Computed values

monoclinic H₃CuZnO₃Cl [P2₁/m, #11] | r2SCAN | largest on-site spin moment: 0.698 Bohr magnetons
orthorhombic ordered Hg₀.₅Zn₀.₅S(010) surface [Pmc2₁, #26], 13.8 Å film | r2SCAN+D3(BJ)-ATM | surface energy γ: 0.4 J m⁻²
tetragonal Pt₂CuGa [I4/mmm, #139], neutral missing copper atom, 32-atom cell | r2SCAN+SOC | density of states N(E) averaged over approximately E_F ± 0.4 eV: 0.273 states/eV per atom
tetragonal RbAgI₂ [I-4m2, #119] | HSE06 | computed largest spacing between adjacent energy levels near the Fermi level: 3.264 eV | computed ε(lowest unoccupied) − ε(highest occupied): 3.264 eV
rhombohedral CsBeBr₃ [R3m, #160], neutral missing cesium atom, 35-atom cell, from the pure elements | HSE06 (remark: doubtful: it includes the strain energy of another functional's geometry) | defect formation enthalpy ΔH_f: 5.7 eV
tetragonal ScRu₂Ge₂ [I4/mmm, #139] | PBEsol | E_f: -0.5 eV/atom
orthorhombic Ba₂Au₂Sn(100) surface [Immm, #71], 4.8 Å film | r2SCAN+D3(BJ) | ionization potential: 2.6 eV
Cs2VOF5 [I4mm], (100) surface, 6.2 Å film | AM05 | ionization potential: 7.2 eV
rhombohedral Sn₃Se₄ [R-3m, #166], neutral interstitial oxygen, 28-atom cell, Se-rich | SevenNet-0 (machine-learned potential) (remark: doubtful: it includes the strain energy of another functional's geometry) | defect formation enthalpy ΔH_f: 0.0 eV
Au7Ag3 [P-1], neutral Au vacancy (site 2 of 4), 30-atom cell, Ag-rich | PBEsol | defect formation enthalpy ΔH_f: 0.9 eV
orthorhombic Cs₂ZnSi(010) surface [Cmcm, #63], 15.5 Å film | PBEsol | ionization potential: 0.6 eV
tetragonal YTaGe [P4/nmm, #129], substitutional antimony on the germanium site, 1 in 8 | HSE06 | density of states N(E) averaged over approximately E_F ± 0.4 eV: 0.625 states/eV per atom
tetragonal Y₂ZrP₃(100) surface [I4/mmm, #139], 5.8 Å film | HSE06 (remark: doubtful: it includes the strain energy of another functional's geometry) | surface energy γ: 1.6 J m⁻²
orthorhombic ordered W₀.₅Mo₀.₅Ru₂Ir [Amm2, #38] | r2SCAN | density of states N(E) averaged over approximately E_F ± 0.4 eV: 0.663 states/eV per atom
tetragonal SrMg₂PtGa(100) surface [I4mm, #107], 6.6 Å film | HSE06 (remark: doubtful) | density of states N(E) averaged over approximately E_F ± 0.2 eV: 0.448 states/eV per atom
triclinic CdHg₅Te₆ [P1, #1] | optB86b-vdW | computed ε(lowest unoccupied) − ε(highest occupied): 0.000 eV
tetragonal YCo₂Ge₂(100) surface [P4/nmm, #129], 4.0 Å film | SG4 (remark: doubtful) | density of states N(E) averaged over approximately E_F ± 0.2 eV: 0.946 states/eV per atom
trigonal Sc₂Ir₃Zn(10-10) surface [P-3m1, #164], 11.5 Å film | HSE06 | work function φ: 3.8 eV
trigonal FeCo₇Ni₂ [P3m1, #156], substitutional zinc on the cobalt site (site 3 of 7), 3.57% Zn | PBEsol | unit-cell edge length a: 2.461 Å | unit-cell parameter c: 20.02 Å | average distance from the dopant site to its 12 nearest neighbors: 2.475 Å | per-atom volume change ΔV/V_0: 0.690 %
rhombohedral ordered CdS₀.₅Te₀.₅ [R3m, #160], neutral cadmium-on-tellurium antisite (site 2 of 4), 48-atom cell, from the pure elements | LDA (remark: doubtful: it includes the strain energy of another functional's geometry) | defect formation enthalpy ΔH_f: 2.8 eV
C54 titanium disilicide [Fddd, #70], substitutional cadmium on the silicon site, 6.25% Cd | r2SCAN | unit-cell edge length a: 4.836 Å | lattice parameter b: 8.309 Å | unit-cell parameter c: 8.609 Å | average distance from the dopant site to its 10 nearest neighbors: 2.762 Å | per-atom volume change ΔV/V_0: 3.212 %
tetragonal LaRhPdP₂(100) surface [P4/nmm, #129], 8.4 Å film | PET-OMAD-S (machine-learned potential) | surface energy γ: 1.1 J m⁻²
monoclinic Zr₂CoNi(010) surface [P2₁/m, #11], 8.0 Å film | HSE06 | work function φ: 3.9 eV
tetragonal ordered Ba₀.₅Sr₀.₅WO₄(100) surface [I-4m2, #119], 7.8 Å film | PBEsol | electron affinity (EA): 2.7 eV
tetragonal LiCd₂AlSe₄ [I-4, #82], substitutional nickel on the aluminum site, 1 in 5 | sX-LDA | total spin moment per cell: 3 Bohr magnetons
monoclinic RbInAs [C2/m, #12], substitutional germanium on the indium site, 1 in 12 | PBEsol (remark: doubtful) | substitutional energy: 0.8 eV
tetragonal Sc₂FeIn(110) surface [P4/mmm, #123], 4.5 Å film | LDA (remark: doubtful: it includes the strain energy of another functional's geometry) | surface energy γ: 1.5 J m⁻²
orthorhombic Ti₃Sn(010) surface [Cmcm, #63], 15.6 Å film | r2SCAN | average distance from each atom to its closest neighbor: 2.803 Å | separation of the film's two opposite outermost atomic planes: 14.12 Å | min. internuclear distance: 2.712 Å
rhombohedral CaLa₂Ir [R-3m, #166] | HSE06 (remark: doubtful: it includes the strain energy of another functional's geometry) | E_f: -0.5 eV/atom
tetragonal Cu₂CdSnTe₄ [I-42m, #121], substitutional mercury on the cadmium site, 1 in 4 | r2SCAN | substitutional energy: 0.7 eV
rhombohedral HfZrIrGa₃ [R3m, #160] | optPBE-vdW | density of states N(E) averaged over approximately E_F ± 0.4 eV: 0.646 states/eV per atom
tetragonal SrRh₂Ga₂ [I4/mmm, #139] | HSE06 | density of states N(E) averaged over approximately E_F ± 0.4 eV: 0.254 states/eV per atom